Crystal	Symmetry	Theory	TiO2–SnO2 mixing energy (Pbcn endmembers as reference) [meV per atom]
Ti3SnO8	P2, monoclinic	rigid-ion Morse (force field)	1.451
TiSn7O16	C2, monoclinic	rigid-ion Morse (force field)	2.520